{"formula": "δ-tungsten mononitride", "sg": "P-6m2", "case": "biaxial ε∥ = -3%, (0001) plane", "xc": "PBEsol", "out-of-plane strain normal to (0001) [%]": 2.353}